DFT results

Co₅NbTi₄ [P4/mmm, tetragonal], at a pressure of 4 GPa by rMS-RPBEl → spin polarisation of the electronic states near the Fermi level 30.41 %